Simulation summary

HgP2 in P4_32_12, sulfur atom occupying a phosphorus lattice site (S_P), site 8b at 0.02 0.02 0.63, in the growth that favours it most by r2SCAN with HSE06 band edges → formation energy with Fermi level in mid gap 0.71 eV
Si (elemental silicon), aluminum interstitial defect (Al_i), in the growth that favours it most by r2SCAN with HSE06 band edges (remark: further charges may be stable) → formation energy with Fermi level in mid gap 2.79 eV
BaCaO2 in Pnma, barium vacancy (V_Ba) by r2SCAN with HSE06 band edges (remark: further charges may be stable) → transition level above valence band (+2/-1) 0.13 eV, transition level below conduction band (+2/-1) 4.14 eV, transition level above valence band (-1/-2) 1.03 eV, transition level below conduction band (-1/-2) 3.24 eV
Ca2Rh4ZnGa3(001) in P-4m2, terminated by Ca over Rh by r2SCAN → work function 2.80 eV
Sr8Al7(111) in P2_13, terminated by 3 Sr over 3 Al and 3 Sr and, on the other side, terminated by 3 Al over 3 Al and 3 Al by r2SCAN → mean surface energy 0.65 J/m², mean tensile surface stress averaged over directions 0.0 N/m
Nb (columbium), diffusion of the Cr_Nb-V_Nb complex by r2SCAN → migration barrier (in all three dimensions) 0.88 eV, top of the highest hop in which the guest moves 0.88 eV, activation energy of diffusion 3.50 eV, vacancy formation energy 2.82 eV, solute-vacancy binding energy (positive if they attract) 0.20 eV; vs experiment: Nb (phase not stated): activation energy of diffusion = 83.5 kcal/mol (single crystal, for Cr, 1226 to 1708 K, tracer)
Bi2SeS2(101) in Immm, terminated by half a plane of Se over S by r2SCAN+rVV10 → tensile surface stress averaged over directions 0.1 N/m
Sc2TaRu3(110) in Cmmm, terminated by half a plane of Ru over Sc, Ru and Ta by r2SCAN → tensile surface stress averaged over directions 1.9 N/m